{"formula": "MgLa2Al", "sg": "No. 225", "case": "(1 1 0)-oriented surface, 8.1 Å film", "xc": "HSE12s", "remark": "doubtful", "average DOS within approximately ±0.2 eV of the Fermi level [states/eV per atom]": 0.793}
{"formula": "orthorhombic LuFeO3", "case": "(1 0 0)-oriented surface, 11.0 Å film", "xc": "DFT (PBEsol)", "average DOS within approximately ±0.2 eV of the Fermi level [states/eV per atom]": 0.490, "near-EF spin polarization [%]": -76.79, "largest single-site spin moment (m_max) [Bohr magnetons]": 2.874}
{"formula": "BaSr2RhO5", "sg": "No. 71", "case": "(0 1 0)-oriented surface, 11.9 Å film", "xc": "r2SCAN meta-GGA", "average DOS within approximately ±0.2 eV of the Fermi level [states/eV per atom]": 0.183, "near-EF spin polarization [%]": -88.66, "largest single-site spin moment (m_max) [Bohr magnetons]": 0.770}
{"formula": "TiW2CrN2", "sg": "No. 99", "case": "(1 1 0)-oriented surface, 4.2 Å film", "xc": "r2SCAN meta-GGA", "average DOS within approximately ±0.2 eV of the Fermi level [states/eV per atom]": 0.623}